PBE run on LiSn2As2 (space group C2/m) finished: unit-cell parameter a = 7.009 Å, b lattice parameter = 4.042 Å, unit cell dimension c = 8.833 Å, density ρ = 5.423 g/cc, ⟨d_NN⟩ = 2.749 Å, average nearest-neighbor distance around Li (CN = 6) = 2.838 Å
PBE run on beta-Sn3N4 (space group P63/m), (0001) surface, 3.5 Å film finished: conduction band minimum below the vacuum level = 4.9 eV
PET-OMAD-S (machine-learned potential) run on CaZn3O4 (space group Amm2), (010) slab, 11.8 Å film (remark: doubtful: the cells may differ in a second way, such as a distortion that only some of them made, so their differences needn't come from the stated change) finished: surface energy = 0.8 J/m²
PBE run on L12 PtNi3 (space group Pm-3m), Co substituting for Pt, 1 in 8 finished: electronic density of states near the Fermi level (within about 0.4 eV) = 1.520 states/eV per atom, electron spin polarization in an energy window around E_F = -55.14 %, total magnetic moment per cell = 19.78 μB, largest local spin magnetic moment μ_spin = 1.885 μB
PBE+D3(BJ) run on CdZnCl4 (space group P2/m) finished: lowest q = 0 optical phonon frequency ν_opt (minus sign if imaginary) = 54.32 1/cm
PBE run on AlPO4 (aluminum phosphate) (space group I-4), (100) slab, 10.1 Å film finished: conduction band minimum below the vacuum level = 4.4 eV
r²SCAN run on TiNbGe2 (space group Amm2), Ag substituting for Ti, 11.1% Ag finished: electronic density of states near the Fermi level (within about 0.4 eV) = 0.560 states/eV per atom
PBE run on Hf4Ni4AlSn (space group P4/m) finished: electronic density of states near the Fermi level (within about 0.4 eV) = 0.555 states/eV per atom
PBE run on CoAuSe4 (space group P21/c), (010) surface, 12.0 Å film finished: electronic density of states near the Fermi level (within about 0.2 eV) = 0.571 states/eV per atom, electron spin polarization in an energy window around E_F = -1.82 %, largest local spin magnetic moment μ_spin = 0.911 μB
GFN1-xTB (tight binding) run on InGa3AlBP6 (space group P1) finished: bulk modulus K = 79 GPa
PBEsol run on HfZr2GeO8 (space group Pm), substitutional Sc impurity at the Zr site (site 1 of 2), 1 in 4 finished: total magnetic moment per cell = 1 μB, largest local spin magnetic moment μ_spin = 0.232 μB
r²SCAN run on GeSi4 (space group Imma), neutral Si vacancy (site 2 of 4), 30-atom cell, Ge-rich finished: defect formation enthalpy ΔH_f = 3.6 eV
RPBE run on Hf2MoWO10 (space group Cm) (remark: doubtful: the cell and its end members may not have kept one structure) finished: mixing enthalpy with respect to Pm HfWO5 and Pm HfMoO5 = 0.867 meV atom⁻¹
PBEsol run on TiBr3 (titanium tribromide), substitutional Pb impurity at the Ti site in a sheet, 1 in 8 finished: substitution energy = 1.6 eV
PBEsol run on TaMoC2 (space group P-6m2), (11-20) surface, 8.9 Å film finished: surface energy = 3.3 J/m²
PBEsol run on Ba2CaWO6 (barium calcium tungstate) (space group I4/m), substitutional K impurity at the Ba site, 1 in 6 (remark: doubtful) finished: substitution energy = 4.4 eV
PBEsol run on CV2 (space group Pbcn), (010) slab, 11.4 Å film finished: work function = 3.6 eV
SevenNet-0 (machine-learned potential) run on SnSiO4 (space group C2) finished: mean atomic volume = 19 A^3/atom
PBE+D3(BJ) run on BiSeI (bismuth selenoiodide) (space group Pnma), (010) slab, 8.4 Å film finished: ionization potential = 5.7 eV; vs expt.: BiSeI (Pnma): ionisation energy 6.3 eV (approximate; BiOI contamination observed on sample surface)
PET-OMat-S (machine-learned potential) run on Pt3TeSe5 (space group P31m), Fe substituting for Pt, 1 in 9 (remark: doubtful: it includes the strain energy of another functional's geometry) finished: substitution energy = 0.6 eV
PBEsol run on Cs3KAg2Bi2 (space group Pm) finished: m_h* (harmonic average over directions) = 4.059 m0, mixing enthalpy with respect to Cmcm K2AgBi and Cmcm Cs2AgBi = 7.663 meV atom⁻¹
PBE run on Zr2TiGeO8 (space group Pmmm), substitutional F impurity at the O site (next to 2 Ge and 1 Zr), 1 in 24 finished: unit-cell parameter a = 3.152 Å, b lattice parameter = 6.612 Å, unit cell dimension c = 6.820 Å, average bond length at the dopant site (3 nearest neighbors) = 2.282 Å, lattice volume change on a per-atom basis = 1.407 %
PBE run on In3Ga2P4As (space group R3m) finished: formation energy from the elements = -0.3 eV atom⁻¹
PBEsol run on CoNiGeSi (space group Pmc2_1), (010) slab, 5.9 Å film finished: electronic density of states near the Fermi level (within about 0.2 eV) = 0.541 states/eV per atom
PBEsol run on CaCl2 (calcium chloride), (001)-oriented film, about 10 Å thick, with Sr for the outermost Ca finished: calculated minimum direct energy gap = 4.739 eV
PBE run on HfSn3O8 (space group C2) finished: calculated E_gap = 2.6 eV
SevenNet-0+D3(BJ) (machine-learned potential) run on RbZn4As3 (space group P4/mmm), substitutional Te impurity at the As site (8-fold site), 1 in 12 finished: substitution energy = 0.1 eV
PBE run on wurtzite SiGe, (10-10) slab, 6.8 Å film, hydrogen-capped finished: ionization potential = 4.6 eV
PBEsol run on Nb3Co4Al5 (space group Pm) finished: formation energy from the elements = -0.3 eV atom⁻¹
r²SCAN run on MgO (space group Fm-3m), Li substituting for Mg, 1 in 16 finished: substitution energy = 3.8 eV
LDA run on SnGeSe2 (space group Pmc2_1), 2D sheet, 3 layers (remark: doubtful) finished: ionization potential = 5.0 eV
PBEsol run on In2GaAl2P5 (space group Cm), (010) surface, 7.9 Å film finished: conduction band minimum below the vacuum level = 4.2 eV